Simulation summary

perovskite modification of CaTiO$_3$, (111) film clamped to the lattice of SrRuO3, space group Pc, pseudocubic axes a ≤ b ≤ c, single domain at 0 K and fixed strain; DFT-LDA (remark: the same calculation in r2SCAN+rVV10 missed its lab check; the cell is polar, so this may be a frozen ferroelectric's response; r2SCAN+rVV10 overestimates undoped CaTiO3's permittivity); minimum principal static relative permittivity 116; second-largest principal static dielectric constant 205; maximum static dielectric eigenvalue ε$_{max}$ 205
TiO$_2$ with a rutile-type crystal structure, (111) thin film under 25% of the strain needed to match the WO$_2$ lattice, space group C2/c, parent rutile axes a ≤ b, single-domain state at 0 K, strain held fixed; DFT-LDA (remark: the same calculation in r2SCAN+rVV10 missed its lab check; undoped rutile TiO2 comes out much too soft); minimum principal static relative permittivity 130; second-largest principal static dielectric constant 167; maximum static dielectric eigenvalue ε$_{max}$ 342
Ba-doped rock-salt MgO (2 Ba replacing Mg in 16 formula units), one quasi-random cell, stress-free, space group Fmm2, pseudocubic axes a ≤ b ≤ c, single domain at 0 K and fixed strain; DFT-LDA (remark: the same calculation in r2SCAN+rVV10 missed its lab check; the rock-salt cell is partly reconstructed; r2SCAN+rVV10 misses the rise in permittivity seen in real (Be,Mg)O films); minimum principal static relative permittivity 9.99; second-largest principal static dielectric constant 11.4; maximum static dielectric eigenvalue ε$_{max}$ 13.8
perovskite modification of BaTiO$_3$, (001) film at -1% biaxial strain, space group Cm, pseudocubic axes a ≤ b, single domain at 0 K and fixed strain; GGA-PBEsol (remark: the same calculation in r2SCAN+rVV10 missed its lab check; functionals give different space groups; the cell is polar, so this may be a frozen ferroelectric's response); minimum principal static relative permittivity 28.4; second-largest principal static dielectric constant 119; maximum static dielectric eigenvalue ε$_{max}$ 173
Pb-doped rutile TiO$_2$ with 2 Pb replacing Ti and 2 O vacancies per 8 formula units, single-domain Cm phase, lowest-energy configuration sampled, clamped at its stress-free lattice, 0 K, parent rutile axes ordered a ≤ b; DFT-LDA (remark: the same calculation in r2SCAN+rVV10 missed its lab check; the rutile cell is probably only metastable; the rutile cell is partly reconstructed; the cell is polar, so this may be a frozen ferroelectric's response; undoped rutile TiO2 comes out much too soft); minimum principal static relative permittivity 40.9; second-largest principal static dielectric constant 59.2; maximum static dielectric eigenvalue ε$_{max}$ 62.0
perovskite (SrHfO$_3$)_8 containing 1 Hf-site Al and 1 O-site F, minimum-energy configuration among those sampled, fully optimized, P1 symmetry, a ≤ b ≤ c in pseudocubic notation, monodomain, clamped-cell response at 0 K; GGA-PBEsol (remark: the same calculation in r2SCAN+rVV10 missed its lab check); minimum principal static relative permittivity 24.3; second-largest principal static dielectric constant 26.7; maximum static dielectric eigenvalue ε$_{max}$ 37.5
superlattice of alternating (110) layers of perovskite SrTiO$_3$ and LaAlO$_3$, 3 and 1 cation planes in turn, stress-free, space group P21/m, pseudocubic axes a ≤ b, single domain at 0 K and fixed strain; DFT-LDA (remark: the same calculation in r2SCAN+rVV10 missed its lab check; omits the quantum motion that keeps real SrTiO3 non-polar); minimum principal static relative permittivity 62.6; second-largest principal static dielectric constant 77.8; maximum static dielectric eigenvalue ε$_{max}$ 115
Ruddlesden-Popper Sr2TiO4, (001) film at +3% biaxial strain, space group Aea2, the ideal Ruddlesden-Popper cell's axes a ≤ b, single domain at 0 K and fixed strain; GGA-PBEsol (remark: the same calculation in r2SCAN+rVV10 missed its lab check; functionals give different space groups; the cell is polar, so this may be a frozen ferroelectric's response); minimum principal static relative permittivity 16.8; second-largest principal static dielectric constant 56.4; maximum static dielectric eigenvalue ε$_{max}$ 83.1